DFT results

4H-SiC (space group P6_3mc), nickel interstitial, 4H polytype, neutral charge state, directionally averaged | PBEsol (partly with r2SCAN force constants) + T-matrix and Boltzmann transport (remark: the same calculation in r2SCAN missed its lab check; from a small supercell, whose images affect the defect strongly) | threshold defect concentration (10% decrease in lattice thermal conductivity κ_lat, 300 K) 2e+18 per cm³ | threshold defect concentration (50% decrease in lattice thermal conductivity κ_lat, 300 K) 6.3e+19 per cm³
zinc blende GaAs (space group F-43m), chromium substitutional on gallium, q = -1, 2S = 4, no scattering by free electrons or holes | r2SCAN + T-matrix and Boltzmann transport (remark: this method missed its lab check on dopants that give free carriers; the defect's scattering is probably a little low; leaves out scattering by the defect's spin or reorientation; rough, as its electronic state depends on the k-points; sensitive to a small gap between the defect's levels) | threshold defect concentration (10% decrease in lattice thermal conductivity κ_lat, 300 K) 1.4e+18 per cm³ | threshold defect concentration (50% decrease in lattice thermal conductivity κ_lat, 300 K) 4.3e+19 per cm³
bixbyite In2O3, gallium substitutional on indium, In(S6) site, q = +2, without phonon-carrier scattering | r2SCAN + T-matrix and Boltzmann transport (remark: this method missed its lab check on dopants that give free carriers; the defect's scattering is probably a little low; rough, as an atom is too loosely held to be harmonic) | threshold defect concentration (10% decrease in lattice thermal conductivity κ_lat, 300 K) 1.7e+19 per cm³ | threshold defect concentration (50% decrease in lattice thermal conductivity κ_lat, 300 K) 3.1e+20 per cm³
zinc-blende AlP (space group F-43m), C on P's site, charge -1, no free-carrier scattering | PBEsol (partly with r2SCAN force constants) + T-matrix and Boltzmann transport (remark: the same calculation in r2SCAN missed its lab check on dopants that give free carriers; the defect's scattering is probably a little low) | threshold defect concentration (10% decrease in lattice thermal conductivity κ_lat, 300 K) 2.4e+19 per cm³ | threshold defect concentration (50% decrease in lattice thermal conductivity κ_lat, 300 K) 4e+20 per cm³
zinc blende Ge0.5Si0.5 (space group F-43m), copper interstitial, ordered model, q = +1, without phonon-carrier scattering | HSE06 (partly with r2SCAN force constants) + T-matrix and Boltzmann transport (remark: the same calculation in r2SCAN missed its lab check on dopants that give free carriers; the real, disordered material conducts heat much less well) | threshold defect concentration (10% decrease in lattice thermal conductivity κ_lat, 300 K) 1.2e+18 per cm³ | threshold defect concentration (50% decrease in lattice thermal conductivity κ_lat, 300 K) 4.6e+19 per cm³
ZnInGaO4 (space group R3m), O vacancy, orientationally averaged, ordered configuration, Ga3Zn1-coordinated O site, defect charge +2, scattering by free carriers not included | r2SCAN + T-matrix and Boltzmann transport (remark: this method missed its lab check on dopants that give free carriers; the defect's scattering is probably a little low; the change in the bonds probably reaches beyond the atoms calculated; the real, disordered material conducts heat much less well; a lower structure may have been missed; this charge state may not be the stable one) | threshold defect concentration (10% decrease in lattice thermal conductivity κ_lat, 300 K) 3.7e+19 per cm³ | threshold defect concentration (50% decrease in lattice thermal conductivity κ_lat, 300 K) 6.7e+20 per cm³
alpha-Al2O3 (space group R-3c), Y on Al's site, neutral, averaged over directions | HSE06 (partly with r2SCAN force constants) + T-matrix and Boltzmann transport (remark: the same calculation in r2SCAN missed its lab check) | threshold defect concentration (10% decrease in lattice thermal conductivity κ_lat, 300 K) 2e+19 per cm³ | threshold defect concentration (50% decrease in lattice thermal conductivity κ_lat, 300 K) 3.9e+20 per cm³
zinc blende AlAs, silicon substitutional on arsenic, defects of charge -1, ignoring scattering from mobile carriers | PBEsol (partly with r2SCAN force constants) + T-matrix and Boltzmann transport (remark: the same calculation in r2SCAN missed its lab check on dopants that give free carriers; the defect's scattering is probably a little low) | threshold defect concentration (10% decrease in lattice thermal conductivity κ_lat, 300 K) 2.3e+19 per cm³ | threshold defect concentration (50% decrease in lattice thermal conductivity κ_lat, 300 K) 3.5e+20 per cm³
zinc-blende BP (space group F-43m), Ga on B's site, neutral | r2SCAN + T-matrix and Boltzmann transport (remark: this method missed its lab check) | threshold defect concentration (10% decrease in lattice thermal conductivity κ_lat, 300 K) 1.4e+18 per cm³ | threshold defect concentration (50% decrease in lattice thermal conductivity κ_lat, 300 K) 3.7e+19 per cm³
cubic diamond (C), substitutional bismuth impurity, defects of charge +1, ignoring scattering from mobile carriers | HSE06 (partly with r2SCAN force constants) + T-matrix and Boltzmann transport (remark: the same calculation in r2SCAN missed its lab check on dopants that give free carriers; from a small supercell, whose images affect the defect strongly) | threshold defect concentration (10% decrease in lattice thermal conductivity κ_lat, 300 K) 8.9e+17 per cm³ | threshold defect concentration (50% decrease in lattice thermal conductivity κ_lat, 300 K) 1.4e+19 per cm³
wurtzite AlN, nickel substitutional on aluminum, neutral defect with 3 unpaired electrons, directionally averaged | HSE06 (partly with r2SCAN force constants) + T-matrix and Boltzmann transport (remark: the same calculation in r2SCAN missed its lab check; leaves out scattering by the defect's spin or reorientation) | threshold defect concentration (10% decrease in lattice thermal conductivity κ_lat, 300 K) 7.9e+18 per cm³ | threshold defect concentration (50% decrease in lattice thermal conductivity κ_lat, 300 K) 1.4e+20 per cm³
wurtzite ZnO (space group P63mc), interstitial Cu, charge +1, no free-carrier scattering, averaged over directions | PBEsol (partly with r2SCAN force constants) + T-matrix and Boltzmann transport (remark: the same calculation in r2SCAN missed its lab check on dopants that give free carriers; the defect's scattering is probably a little low) | threshold defect concentration (10% decrease in lattice thermal conductivity κ_lat, 300 K) 7.9e+18 per cm³ | threshold defect concentration (50% decrease in lattice thermal conductivity κ_lat, 300 K) 1.5e+20 per cm³
diamond-cubic Ge (space group Fd-3m), substitutional yttrium impurity, q = -1, Y relaxed off-site, no electron–phonon scattering | PBEsol (partly with r2SCAN force constants) + T-matrix and Boltzmann transport (remark: the same calculation in r2SCAN missed its lab check on dopants that give free carriers; from a small supercell, whose images affect the defect strongly; the host's gap nearly or wholly closes in this functional; rough, as an atom is too loosely held to be harmonic; rough, as it relaxed to another structure than r2SCAN's; that move may be an artifact of one k-point; rough, as its distortion may be an artifact of one k-point) | threshold defect concentration (10% decrease in lattice thermal conductivity κ_lat, 300 K) 1.6e+18 per cm³ | threshold defect concentration (50% decrease in lattice thermal conductivity κ_lat, 300 K) 3.2e+19 per cm³
wurtzite GaN, N vacancy, direction-averaged, defect charge +1, carrier-phonon scattering not included | r2SCAN + T-matrix and Boltzmann transport (remark: this method missed its lab check on dopants that give free carriers; the defect's scattering is probably a little low; a lower structure may have been missed; this charge state may not be the stable one) | threshold defect concentration (10% decrease in lattice thermal conductivity κ_lat, 300 K) 2.9e+18 per cm³ | threshold defect concentration (50% decrease in lattice thermal conductivity κ_lat, 300 K) 5.1e+19 per cm³
c-BN, arsenic substitutional on boron, +1 charge state with 1 unpaired e⁻, excluding scattering by free carriers | r2SCAN + T-matrix and Boltzmann transport (remark: this method missed its lab check on dopants that give free carriers; the defect's scattering is probably a little low; leaves out scattering by the defect's spin or reorientation) | threshold defect concentration (10% decrease in lattice thermal conductivity κ_lat, 300 K) 2.7e+18 per cm³ | threshold defect concentration (50% decrease in lattice thermal conductivity κ_lat, 300 K) 4.8e+19 per cm³
monoclinic Ga2O3, phosphorus substitutional on gallium, tetrahedral Ga site, +2 charge state, free-carrier scattering neglected, directionally averaged | PBEsol (partly with r2SCAN force constants) + T-matrix and Boltzmann transport (remark: the same calculation in r2SCAN missed its lab check on dopants that give free carriers; the defect's scattering is probably a little low) | threshold defect concentration (10% decrease in lattice thermal conductivity κ_lat, 300 K) 5.8e+19 per cm³
diamond cubic Si (space group Fd-3m), copper interstitial, defects of charge +1, ignoring scattering from mobile carriers | HSE06 (partly with r2SCAN force constants) + T-matrix and Boltzmann transport (remark: the same calculation in r2SCAN missed its lab check on dopants that give free carriers) | threshold defect concentration (10% decrease in lattice thermal conductivity κ_lat, 300 K) 4.2e+18 per cm³ | threshold defect concentration (50% decrease in lattice thermal conductivity κ_lat, 300 K) 9.7e+19 per cm³
zinc blende AlSb, tin substitutional on aluminum, defects of charge +1, ignoring scattering from mobile carriers | PBEsol (partly with r2SCAN force constants) + T-matrix and Boltzmann transport (remark: the same calculation in r2SCAN missed its lab check on dopants that give free carriers; the defect's scattering is probably a little low) | threshold defect concentration (10% decrease in lattice thermal conductivity κ_lat, 300 K) 1e+19 per cm³ | threshold defect concentration (50% decrease in lattice thermal conductivity κ_lat, 300 K) 1.7e+20 per cm³
cubic InP (space group F-43m), boron substitutional on indium, neutral charge state | PBEsol (partly with r2SCAN force constants) + T-matrix and Boltzmann transport (remark: the same calculation in r2SCAN missed its lab check) | threshold defect concentration (10% decrease in lattice thermal conductivity κ_lat, 300 K) 4.7e+18 per cm³ | threshold defect concentration (50% decrease in lattice thermal conductivity κ_lat, 300 K) 6.7e+19 per cm³
tetragonal GeO2, hafnium substitutional on germanium, neutral defect, directionally averaged | PBEsol (partly with r2SCAN force constants) + T-matrix and Boltzmann transport (remark: the same calculation in r2SCAN missed its lab check) | threshold defect concentration (10% decrease in lattice thermal conductivity κ_lat, 300 K) 2.3e+19 per cm³ | threshold defect concentration (50% decrease in lattice thermal conductivity κ_lat, 300 K) 3.7e+20 per cm³
wurtzite BeO (space group P63mc), C on Be's site, charge -4, C relaxed off the site, like an interstitial beside a vacancy, no free-carrier scattering, averaged over directions | HSE06 (partly with r2SCAN force constants) + T-matrix and Boltzmann transport (remark: the same calculation in r2SCAN missed its lab check on dopants that give free carriers; the defect's scattering is probably a little low) | threshold defect concentration (10% decrease in lattice thermal conductivity κ_lat, 300 K) 2.6e+18 per cm³ | threshold defect concentration (50% decrease in lattice thermal conductivity κ_lat, 300 K) 2.7e+19 per cm³
monoclinic ZrO2, O vacancy, 4-fold coordinated O site, defect charge +2, isotropic average, scattering by free carriers not included | HSE06 (partly with r2SCAN force constants) + T-matrix and Boltzmann transport (remark: the same calculation in r2SCAN missed its lab check on dopants that give free carriers; the defect's scattering is probably a little low; the host's anharmonic force constants fit less well than usual; a lower structure may have been missed; this charge state may not be the stable one) | threshold defect concentration (10% decrease in lattice thermal conductivity κ_lat, 300 K) 5.8e+19 per cm³
zinc-blende InAs (space group F-43m), S on As's site, charge +1, no free-carrier scattering | HSE06 (partly with r2SCAN force constants) + T-matrix and Boltzmann transport (remark: the same calculation in r2SCAN missed its lab check on dopants that give free carriers; the defect's scattering is probably a little low) | threshold defect concentration (10% decrease in lattice thermal conductivity κ_lat, 300 K) 5.7e+19 per cm³ | threshold defect concentration (50% decrease in lattice thermal conductivity κ_lat, 300 K) 9.9e+20 per cm³
zinc blende GaP (space group F-43m), yttrium substitutional on gallium, neutral charge state | HSE06 (partly with r2SCAN force constants) + T-matrix and Boltzmann transport (remark: the same calculation in r2SCAN missed its lab check; from a small supercell, whose images affect the defect strongly) | threshold defect concentration (10% decrease in lattice thermal conductivity κ_lat, 300 K) 6.2e+17 per cm³ | threshold defect concentration (50% decrease in lattice thermal conductivity κ_lat, 300 K) 2e+19 per cm³
periclase (MgO), gallium substitutional on magnesium, defects of charge +1, ignoring scattering from mobile carriers | r2SCAN + T-matrix and Boltzmann transport (remark: this method missed its lab check on dopants that give free carriers; the defect's scattering is probably a little low) | threshold defect concentration (10% decrease in lattice thermal conductivity κ_lat, 300 K) 4.5e+19 per cm³ | threshold defect concentration (50% decrease in lattice thermal conductivity κ_lat, 300 K) 8.1e+20 per cm³
beta-Si3N4, yttrium substitutional on silicon, direction-averaged, defect charge -1, carrier-phonon scattering not included | r2SCAN + T-matrix and Boltzmann transport (remark: this method missed its lab check on dopants that give free carriers; the defect's scattering is probably a little low; this method makes the pure crystal's conductivity far too high; a defect's relative effect may be much too large) | threshold defect concentration (10% decrease in lattice thermal conductivity κ_lat, 300 K) 1.5e+18 per cm³ | threshold defect concentration (50% decrease in lattice thermal conductivity κ_lat, 300 K) 2.3e+19 per cm³